Calculated properties

Formula & Space group & System & Method & Calculated bandgap energy [eV] \\
\hline
γ-TiCu & P4/nmm & -3% biaxial strain in the (110) plane & HSE06 & 0.00 \\